1. orthorhombic ordered HgTe0.25S0.75 in Pmn21, orthorhombic: r²SCAN+rVV10 D_calc 7.70 g/cc, ΔE vs. competing phases 46 meV per atom, cohesive energy of the solid 2.01 eV per atom
2. monoclinic titanium vanadium oxide Ti2VO5 in C2/c, monoclinic, temperature: 300, grain: 50: Boltzmann equation in PET-OMat, on a structure that the potential relaxed and DFT didn't (remark: without scattering by spins) isotropic average of the lattice thermal conductivity κ_l at 300 K from MLP-based BTE calculations 6.52 W/(m K), highest principal lattice thermal conductivity at 300 K from the Peierls–Boltzmann equation with a machine-learned force field 7.34 W/(m K), LTC in the most thermally resistive direction at 300 K from the phonon Boltzmann equation with MLIP force constants 5.80 W/(m K), ratio of κ_L along the most conductive direction to that along the least conductive at 300 K (Boltzmann transport, ML interatomic potential) 1.27, average isotopically pure lattice thermal conductivity at 300 K (BTE, machine-learning potential) 6.54 W/(m K), 300 K lattice thermal conductivity (LTC) along a from the Peierls–Boltzmann equation using a machine-learned potential 5.85 W/(m K)
3. monoclinic titanium oxide Ti5O2 in C2/c, monoclinic: DFT-r2SCAN atomic volume 13 Å^3/atom
4. tetragonal TaMnPd6 intermetallic in P4/mmm, tetragonal: DFT-r2SCAN magnetization M 0.0 μB per atom
5. monoclinic zinc arsenide ZnAs2 in P21/c, monoclinic, temperature: 300: DFT-r2SCAN c-axis lattice thermal conductivity at 300 K from the Boltzmann transport equation with r2SCAN 10.26 W/(m K), lattice thermal conductivity enhancement on isotopic purification at 300 K (r2SCAN) 1.27 %
6. orthorhombic Cu3PSe2S2 in Pmn21, orthorhombic: r²SCAN, of the electrons alone, at long wavelengths birefringence Δn 0.141, refr. index 3.186
7. cubic NaSrSnNbO6 in F-43m, cubic: HSEsol computed smallest direct band-gap energy E_g,dir 5.14 eV, computed band gap with SOC 5.10 eV, D_calc 5.55 g/cc, ΔE vs. competing phases 17 meV per atom
8. monoclinic Ba2SiTe4 in P21/m, monoclinic: AMSET without the carriers' screening of phonons (r²SCAN's bands fitted to HSE06's, with spin-orbit coupling) μ_h (AMSET, 600 K) 7 cm²/Vs, maximum p-type power factor at 600 K from AMSET 2.4 μW/(cm K²), S (AMSET, p = 10¹⁹ cm⁻³, T = 600 K) 342 uV/K, maximum p-type thermoelectric figure of merit at 600 K (assumed κ_L) 0.13, AMSET hole mobility along the second-best axis at 600 K 3 cm²/Vs, polar optical phonon scattering rate of holes in the pure crystal at 600 K 448.7 per ps